First-principles data

When a neutral interstitial lithium atom (Li_i) in triclinic In6As5Sb [P-1] (24 atoms per supercell) is calculated with r2SCAN, the electronic density of states near the Fermi level (within about 0.4 eV) is 0.391 states/eV per atom. We ran rVV10 on trigonal Ru9Ir5 [P3m1] and found that its electronic density of states near the Fermi level (within about 0.4 eV) is 0.897 states/eV per atom. When Cu4GaP10 [R3m] is calculated with PBEsol, the electronic density of states near the Fermi level (within about 0.4 eV) is 0.313 states/eV per atom. When tetragonal AgIn5Se8 [P-42m] is calculated with r2SCAN, the formation energy from the elements is -0.64 eV per atom. When trigonal Pt2NiCu9 [P-3m1] is calculated with PBEsol, the formation energy from the elements is -0.07 eV per atom. We ran vdW-DF-cx on the cubic MgHfNiZn (110) surface [F-43m] (8.9 Å thick film) and found that its electronic density of states near the Fermi level (within about 0.2 eV) is 0.649 states/eV per atom. We ran r2SCAN on rhombohedral Mg2YPd4Al [R-3m] and found that its electronic density of states near the Fermi level (within about 0.4 eV) is 0.372 states/eV per atom. We ran HSE06 on a neutral thallium-on-actinium antisite (Tl_Ac) in monoclinic AcYTl2Se4 [P2/m] (32-atom supercell, referenced to the pure elements) (remark: doubtful: it includes the strain energy of another functional's geometry) and found that its E_f is 5.71 eV.